Calculated properties

Task: estimate the r2SCAN+rVV10 result for the etch step (*Si)2(*SiH)Si(OH) + H2O(g) + NH3(g) → (*Si)2Si(OH)2 + *SiH2 + NH3(g) (H2O breaking the Si-Si dimer bond, with NH3 as the proton's relay) on Si(100) 2×1 with both atoms of every dimer bearing one H (1.18 nm² slab cell).
Answer: zero-point correction to the joint adsorption energy of both molecules before they react 0.19 eV and ZPVE correction to ΔE_rxn (separated products relative to separated reactants) 0.02 eV